bond-breaking step Al(N(CH3)2)F2_ads → Al(N(CH3)2)F_ads + F_ads on the Al/Co-terminated CoAl(110) slab; harmonic transition-state theory on optB88-vdW//rev-vdW-DF2 (remark: the same calculation in rev-vdW-DF2 missed its lab check on barriers; no saddle was found on the path); log10 of the forward rate constant in s⁻¹ at 200 °C: 6.0; log10 of the forward rate constant in s⁻¹ at 300 °C: 7.4; log10 of the forward rate constant in s⁻¹ at 400 °C: 8.5; lg(k_rev/s⁻¹) at 300 °C, site-normalised, unit coverages: 12.3; base-10 logarithm of the reactive sticking coefficient at 300 °C: 0.0
C2H6(ads) → C2H5(ads) + H(ads) on IrAl(110) with mixed Al/Ir termination; harmonic transition-state theory on optB88-vdW//rev-vdW-DF2 (remark: the same calculation in rev-vdW-DF2 missed its lab check on barriers); log10 of the forward rate constant in s⁻¹ at 200 °C: 4.6; log10 of the forward rate constant in s⁻¹ at 300 °C: 5.7; log10 of the forward rate constant in s⁻¹ at 400 °C: 6.5; lg(k_rev/s⁻¹) at 300 °C, site-normalised, unit coverages: 6.1; base-10 logarithm of the reactive sticking coefficient at 300 °C: -5.9
dissociation of adsorbed SiFN(CH3)2 into adsorbed N(CH3)2 and SiF on the Si-terminated (112) surface of tetragonal MoSi2; harmonic transition-state theory on rev-vdW-DF2 (remark: this method missed its lab check on barriers; the surface itself rearranges); log10 of the forward rate constant in s⁻¹ at 200 °C: 12.0; log10 of the forward rate constant in s⁻¹ at 300 °C: 12.2; log10 of the forward rate constant in s⁻¹ at 400 °C: 12.4; lg(k_rev/s⁻¹) at 300 °C, site-normalised, unit coverages: 11.7
the reaction NH2N* → NH2* + N* on Ru(10-15); harmonic transition-state theory on RPBE//rev-vdW-DF2; log10 of the forward rate constant in s⁻¹ at 200 °C: 11.1; log10 of the forward rate constant in s⁻¹ at 300 °C: 11.4; log10 of the forward rate constant in s⁻¹ at 400 °C: 11.7; lg(k_rev/s⁻¹) at 300 °C, site-normalised, unit coverages: -9.0
the reaction Mo(C6H6)2* → Mo(cyclo[CCHCHCHCHCH])(C6H6)* + H* on Si-terminated Mo3Si(110); harmonic transition-state theory on RPBE//rev-vdW-DF2 (remark: the barrier may be too low, as DFT didn't follow the whole path); log10 of the forward rate constant in s⁻¹ at 200 °C: 2.5; log10 of the forward rate constant in s⁻¹ at 300 °C: 4.2; log10 of the forward rate constant in s⁻¹ at 400 °C: 5.4; lg(k_rev/s⁻¹) at 300 °C, site-normalised, unit coverages: -1.2; base-10 logarithm of the reactive sticking coefficient at 300 °C: -12.4
the reaction W((CH3)3CN)(N(CH3)2)* → W((CH3)3CN)* + N(CH3)2* on W(110); harmonic transition-state theory on rev-vdW-DF2 (remark: this method missed its lab check on barriers); log10 of the forward rate constant in s⁻¹ at 200 °C: 0.3; log10 of the forward rate constant in s⁻¹ at 300 °C: 2.5; log10 of the forward rate constant in s⁻¹ at 400 °C: 4.1
Al(CH3)2Cl(ads) → Al(CH3)Cl(ads) + CH3(ads) on Al-terminated theta-CuAl2(001); harmonic transition-state theory on optB88-vdW//rev-vdW-DF2 (remark: the same calculation in rev-vdW-DF2 missed its lab check on barriers); log10 of the forward rate constant in s⁻¹ at 200 °C: 7.6; log10 of the forward rate constant in s⁻¹ at 300 °C: 8.4; log10 of the forward rate constant in s⁻¹ at 400 °C: 8.9; lg(k_rev/s⁻¹) at 300 °C, site-normalised, unit coverages: 6.9; base-10 logarithm of the reactive sticking coefficient at 300 °C: 0.0
reaction Si(CH3)(N(C(CH3)(NCH(CH3)2))(CH(CH3)2))* → iPr-amd* + SiCH3* on Co(0001), iPr-amd: N,N'-diisopropylacetamidinate; harmonic transition-state theory on r²SCAN+rVV10//rev-vdW-DF2 (remark: the same calculation in rev-vdW-DF2 missed its lab check on barriers; its magnetic state may differ from rev-vdW-DF2's); log10 of the forward rate constant in s⁻¹ at 200 °C: 9.8; log10 of the forward rate constant in s⁻¹ at 300 °C: 10.3; log10 of the forward rate constant in s⁻¹ at 400 °C: 10.6; lg(k_rev/s⁻¹) at 300 °C, site-normalised, unit coverages: 7.3